First-principles data

Calculations on orthorhombic FePtCo14 [Amm2] with DFT-r2SCAN yield a volumetric mass density of 10.01 g cm⁻³, an average nearest-neighbour interatomic distance of 2.467 Å, a length of lattice vector a of 8.179 Å, a b-axis length of 5.022 Å, a lattice parameter c of 8.693 Å and an average Co-site bond length (12 nearest neighbors) of 2.505 Å.